When Li2NbBiO6 (R-3) is calculated with PBEsol, the lattice parameter a is 5.210 Å, the lattice constant c is 14.31 Å, the crystal density is 6.095 g/cc, the average nearest-neighbor distance is 1.972 Å, the minimum first-shell distance around Li is 1.955 Å and the distance from Li to its farthest first-shell neighbor is 1.955 Å.

We ran PBE on In4AlP3As2 (R3m) (-0.8% biaxial strain in the (0001) plane) and found that its lattice parameter a is 4.180 Å, its lattice constant c is 51.82 Å, its crystal density is 4.633 g/cc, its average nearest-neighbor distance is 2.531 Å, its minimum first-shell distance around P is 2.376 Å and its distance from P to its farthest first-shell neighbor is 2.575 Å.